Calculated properties

compound & space group & system & method & remark & result \\
\hline
indium gallium oxide (amorphous, 2 In per 1 Ga) & - & O atom (bonded to 2 In and 1 Ga at 1.82 to 2.35 Å), quenched structure 8, no defects & r²SCAN & such values missed their lab check; a learned potential made the glass & nuclear quadrupole coupling constant C_Q of ¹⁷O -3.72 MHz; η (EFG) 0.62 \\
4H-SiC & P6$_3$mc, No. 186 & (B$_{\mathrm{Si}}$–Cl$_{\mathrm{C}}$) defect complex, 4H polytype, charge +2, on the Si site with 4 C at 1.88 to 1.89 Å and the C site with 4 Si at 1.88 to 1.90 Å, atom: C with 1 B at 1.64 Å and 3 Si at 1.90 to 1.93 Å, 1.6 Å from the defect & HSE06 ΔSCF on r2SCAN geometries & such values missed their lab check & C 1s core-level shift relative to the same site in the perfect crystal 0.86 eV; C 1s core-level shift with respect to the site-averaged pristine bulk value 0.83 eV \\
amorphous Ga-Zn oxide (Ga:Zn = 1:5) & - & O atom (bonded to 1 Ga and 2 Zn; 3.06 Å from the defect) at an O vacancy holding two H (charge 0; as two H on metals; the missing O was bonded to 4 Zn; nearest metals Zn at 1.6 Å, Zn at 2.1 Å, Zn at 2.1 Å, Zn at 2.7 Å and Zn at 3.5 Å) & r²SCAN & such values missed their lab check; a learned potential made the glass; includes a lasting rearrangement of the glass & nuclear quadrupole coupling constant C_Q of ¹⁷O 5.04 MHz; η (EFG) 0.41 \\
isolated Na adatom on Ru(0001) & - & - & r2SCAN+rVV10 & the program warned about an electronic state & shortest distance to an Ru atom at the most stable adsorption site 3.05 Å; height above the topmost atom of the clean surface at the most stable adsorption site 2.63 Å; net Bader charge at the lowest-energy adsorption site 0.83 e; unsigned Hirshfeld spin moment of the adatom in its ground-state adsorption site 0.00 Bohr magnetons \\
alpha-Al$_2$O$_3$ & - & Mo$_{\mathrm{Al}}$, charge +1, spin 1, about C1 symmetry, nucleus: Al with 6 O at 1.85 to 1.97 Å, 3.29 Å from the atom with the most spin & DD-PBE0 on HSE06 geometries & the isotropic part lacks core polarization & isotropic ²⁷Al HFCC 7.18 MHz; ²⁷Al anisotropic hyperfine constant b (A∥ = a + 2b) 0.86 MHz \\
monoclinic HfO$_2$ & P2$_1$/c, No. 14 & (In$_{\mathrm{Hf}}$–Si$_{\mathrm{Hf}}$) defect complex, charge 0, spin 1/2, about C1 symmetry, nucleus: O with 1 Si at 1.73 Å and 1 Hf at 2.22 Å, with the most spin & r2SCAN on HSE06 geometries & a lower, rearranged state exists; in a test radical the isotropic part was over 25% off the all-electron value & isotropic ¹⁷O HFCC -91.7 MHz; A$_{dip}$(¹⁷O) (A∥ = A$_{iso}$ + 2A_dip) -79.8 MHz \\
orthorhombic TiSi (titanium silicide) & Pnma, No. 62 & Cd$_{\mathrm{Si}}$ & optB86b-vdW on r2SCAN geometries & not checked against measurements & heat of solution of cadmium (references: bulk Cd and bulk Si) 2.56 eV \\
α-cristobalite SiO2(101) with 4.9 Si-H per nm² & - & one impact of a neutral 25 eV Ar atom, incident along the normal, on a line that passes 0.66 Å from H 0.8 Å above the top and 1.16 Å from Si 0.5 Å below the top, slab at 0 K, depths below the host's highest atom, negative above it & r2SCAN molecular dynamics & the total energy wasn't well conserved; one trajectory, not a mean & lattice kinetic energy of the slab at time 1.2 fs 0.00 eV; lattice kinetic energy of the slab at time 7.1 fs 0.00 eV; lattice kinetic energy of the slab at time 13 fs 0.04 eV; lattice kinetic energy of the slab at time 19 fs 0.50 eV; lattice kinetic energy of the slab at time 26.1 fs 2.93 eV; lattice kinetic energy of the slab at time 33.5 fs 3.54 eV \\
aqueous [TaO(OH)$_4$(H$_2$O)]⁻ + C$_3$H$_6$O$_3$ ⇌ [Ta(C$_3$H$_4$O$_3$)(OH)$_4$]⁻ + 2 H$_2$O & - & ligand, in any protonation state: L-lactate & ωB97M-V/SMD//B3LYP-D4 with 12 explicit outer waters plus a DLPNO-CCSD(T) correction found without them & not checked against measurements, and ωB97M-V/SMD's mean absolute error on binding constants is 2.5 log units & log_10 K (25 °C) 7.4 \\
splitting of CH$_3$N(CH$_3$)CHCH* into N(CH$_3$)$_2$* and C$_2$H$_2$* on the NiAl(100) surface with aluminum as the outermost layer & - & - & r2SCAN+rVV10//rev-vdW-DF2 & not checked against measurements & reaction energy relative to isolated adsorbed species, without coadsorbate interactions -0.40 eV \\
atomic F adsorbed on Ir(111) precovered with 23.3 B per nm² & - & 1.03 nm² cell & rev-vdW-DF2 & the search may have missed a lower arrangement of the layer & shortest F-B distance (adsorbate F, surface B) 1.34 Å \\
tetragonal Mo$_2$N (molybdenum nitride) & I4$_1$/amd, No. 141 & self-supporting film (orientation (101), thickness 1.12 nm), 18-atomic-layer slab, Mo-terminated on both sides, unrelaxed spacing of 0.94 Å to the subsurface Mo/N layer, T = 300 K, transport along [1$\bar{1}$$\bar{1}$] & r²SCAN & not checked against measurements & ballistic Landauer conductance per width 5.43 G₀/nm; area-specific ballistic conductance G$_{bal}$/A 0.374 ×10¹⁵ S/m²; ballistic conductance per unit area normalised by its bulk value 0.420; relative conductivity σ/σ$_{bulk}$ (constant-τ approximation, same τ for both) 0.186 \\
indium zinc oxide (amorphous, 1 In per 3 Zn) & - & O atom (bonded to 1 In and 3 Zn; 3.00 Å from the defect) at an O vacancy holding one H (charge -1; as H on metal; the missing O was bonded to 1 In and 3 Zn; nearest metals In at 1.5 Å, Zn at 1.8 Å, Zn at 1.9 Å, Zn at 2.2 Å and In at 3.3 Å) & r²SCAN & not checked against measurements; a learned potential made the glass; it may ionize in a larger cell; metals trap two of the electrons, and in HSE06 such forms are almost never as stable as charge +1; without the cell's charged background, about 0.2 eV higher per unit of positive charge; with the core hole its sign may differ & O 1s BE shift (initial state only) vs. mean O BE of the defect-free film 0.01 eV; defect-induced initial-state shift in the O 1s binding energy of the same atom 0.15 eV \\
zinc-blende InP & F-43m & Si on In's site next to a vacancy of P, charge +1, spin 1/2, about Cs symmetry, nucleus: In with 4 P at 2.54 to 2.60 Å, 4.02 Å from the atom with the most spin & HSE06 & the isotropic part lacks core polarization & ¹¹⁵In isotropic hyperfine constant 152 MHz; axial component of the ¹¹⁵In hyperfine tensor, (A∥ − a$_{iso}$)/2 13.8 MHz \\
a-In–Ga–Zn–O with cation ratio In:Ga:Zn = 3:1:2 & - & O atom (of those within 4 Å) whose 1s level changes most at an O vacancy (charge 0) & LAK with a full core hole on r2SCAN geometries & such values missed their lab check; a learned potential made the glass; some sites may ionize in a larger cell; some sites include a lasting rearrangement of the glass & mean O K-edge XAS centroid shift over 24 sites, relative to the same atom in the defect-free structure -0.04 eV; defect-induced shift of the O K-edge XAS centroid for the same atom (lowest of 24 sites) -0.43 eV; change in centroid energy of an atom's O K-edge absorption on introducing the defect, highest of 24 sites 0.37 eV; O K-edge XAS centroid shift std. dev. (1σ, 24 sites) 0.21 eV; defect-induced shift of the O K-edge XANES centroid for the same atom (mean of the 5 sites with 3 In + 1 Zn coordination) 0.06 eV; O K-edge XAS centroid shift versus the same atom in the defect-free cell, averaged over 5 sites with 1 In, 1 Ga and 2 Zn neighbours -0.09 eV \\
a-In–Ga–Zn–O with cation ratio In:Ga:Zn = 1:4:1 & - & O atom (bonded to 2 In, 1 Ga and 1 Zn at 1.88 to 2.27 Å), quenched structure 7, no defects & HSE06 on r2SCAN geometries & such values missed their lab check; a learned potential made the glass & nuclear quadrupole coupling constant C_Q of ¹⁷O 2.61 MHz \\